Calculated properties

Compound, Case, Theory, Remark, "O 1s binding energy shift in the initial-state approximation, relative to the O mean in the pristine film [eV]", "ΔEB(O 1s, initial state) with respect to the same site in the defect-free cell [eV]"
amorphous InGaZnO4 of low density (5.53 g/cm³), "O atom (bonded to 3 In; to 4 In without the defect; 2.40 Å from the defect) at an O vacancy holding one H (charge +1; as H on metal; the missing O was bonded to 3 In and 1 Ga; nearest metals Ga at 1.9 Å, In at 2.2 Å, In at 2.4 Å, In at 2.6 Å and Zn at 3.3 Å)", r2SCAN, "not checked against measurements; a learned potential made the glass; includes a lasting rearrangement of the glass; without the cell's charged background, about 0.2 eV higher per unit of positive charge; with the core hole its sign may differ", -0.05, 0.11